formula & space group & functional & volume per atom [Å3/atom] \\
\hline
GaLa$_{3}$O$_{6}$ & Cmc2$_{1}$ & DFT (r2SCAN) & 15.8 \\
F$_{5}$InPd & C2/c & DFT (r2SCAN) & 14.9 \\
Ni$_{3}$O$_{6}$V$_{2}$ & C2/m & DFT (r2SCAN) & 9.8 \\
Sc2ZrSnO6 & R3 & DFT (r2SCAN) & 12.9 \\